Simulation summary

DFT-r2SCAN gives the (310) surface of cubic MgGa5O8 (No. 216) (outermost layer half a plane of Ga2O4, subsurface 2 O) an outward relaxation of surface Ga atoms relative to the slab center of -0.35 angstrom.
DFT-r2SCAN predicts that the (20-1) surface of MnTa2Se4 (C2/m) (ending in Se over Se and Ta) has an outward relaxation of surface Se atoms relative to the slab center of 0.05 angstrom.
DFT-r2SCAN gives the (010) surface of Sr3Pt2O6 (C2/c) (ending in half a plane of Pt over PtO4) an outward relaxation of surface Pt atoms relative to the slab center of -0.53 angstrom.
DFT-r2SCAN predicts that the (0001) surface of hexagonal Ta5Al3C (No. 193) (outermost layer half a plane of Ta2C, subsurface Ta3Al3) has an outward relaxation of surface Ta atoms relative to the slab center of -0.08 angstrom and an outward relaxation of surface C atoms relative to the slab center of -0.95 angstrom.